First-principles data

compound  system  functional  remark  result
O-vacancy defect in amorphous InGaZnO4  E_F = E_CBM, μ = ½E(O2)  hybrid DFT (HSE06)  a learned potential made the glass; not checked against measurements  standard deviation over sites of the formation energy (charge +2) 0.60 eV
defect complex of an oxygen vacancy and an added hydrogen atom near the a-HfO2/a-InGa3Zn2O8 heterointerface  in the amorphous HfO2, 0.2 Å away from interface 1  HISS  one site in one model; includes a wider rearrangement of the stack; a lower structure may be missing; the passivant doesn't stay bonded at the defect; its depth differs with its charge; not checked against measurements  binding energy (positive if bound) relative to a free H atom (Fermi level at the VBM of amorphous InGa3Zn2O8) 6.47 eV; binding energy (positive if bound) relative to a free H atom (Fermi level at mid-gap of amorphous InGa3Zn2O8) 4.56 eV; binding energy (positive if bound) relative to a free H atom (Fermi level at the CBM of amorphous InGa3Zn2O8) 2.66 eV
amorphous SiO2 with 4.1 OH per nm²  reaction O-H* + HfCl4 → O-HfCl3* + HCl at a full inhibitor layer of trimethoxy(propyl)silane (bound by Si(nPr)(OMe)3 + H* → SiC5H13O2* + CH4O; 2.8 per nm²), 1.45 nm² cell, gas at 10 Pa  transition-state theory on ωB97M-V//r²SCAN+rVV10  not checked against measurements; an unconfirmed saddle; one patch of a glass that a learned potential made; the separated products may be too high; the slab has a lower form; with estimated vibrations  log10 of the net rate per site in s⁻¹, ignoring competing reactions (150 °C) 0.1; log10 of the net rate per site in s⁻¹, ignoring competing reactions (250 °C) -0.2; log10 of the net rate per site in s⁻¹, ignoring competing reactions (350 °C) -0.5
clean Ru(0001) surface  reaction Ru(tmm)(CO)3 → C7H5O3Ru* + H* (by C-H scission; Ru(tmm)(CO)3 = tricarbonyl(trimethylenemethane)ruthenium) at a full inhibitor layer of CF3COOH (bound by CF3COOH → C2O2F3* + ½ H2; 6.3 per nm²), 10 Pa gas pressure, 1.57 nm² cell  transition-state theory on r²SCAN+rVV10  not checked against measurements; a surface atom is drawn up, over an unknown barrier; from a constrained structure, not a true saddle; the final products' energy is unknown; the inhibitors move aside, over an unknown barrier; with estimated vibrations  log10 of the net rate per site in s⁻¹, ignoring competing reactions (150 °C) -79.0; log10 of the net rate per site in s⁻¹, ignoring competing reactions (250 °C) -64.1; log10 of the net rate per site in s⁻¹, ignoring competing reactions (350 °C) -54.0
gas-phase reaction SiH3(nBu) → SiH4 + C4H8  C4H8: 1-butene  transition-state theory on r²SCAN-D4//PBE0-D3(BJ)  not checked against measurements  log10 of the high-pressure rate constant in s⁻¹ (200 °C) -19.5; log10 of the high-pressure rate constant in s⁻¹ (300 °C) -13.8; log10 of the high-pressure rate constant in s⁻¹ (400 °C) -9.8
elementary step Co(C2H5)Cl* + H* → CoCl* + C2H6* on Co(0001)  -  rev-vdW-DF2  the saddle is only one stage's, and another may be higher; DFT didn't follow the whole path  Co-C distance in the transition state (breaking bond) 2.03 Å; C-H distance in the transition state (forming bond) 1.63 Å; magnitude of the transition state's imaginary frequency (rigid slab) 540 cm-1; net Bader charge on the adsorbate in the transition state -0.30 e; zero-point correction to the forward barrier 0.00 eV
overlayer of PF3 on Si-terminated Mo5Si3(110)  surface cell area 1.01 nm²  optB88-vdW//rev-vdW-DF2  not checked against measurements; at best metastable in rev-vdW-DF2  mean adsorption energy per adsorbate (negative if bound) (5.0 per nm²) -0.79 eV
a single Ru adatom on Cu(111) with Ga in a quarter of its top layer  -  r²SCAN+rVV10  not checked against measurements; the added element's arrangement is assumed  hopping diffusion barrier in the easiest direction 0.117 eV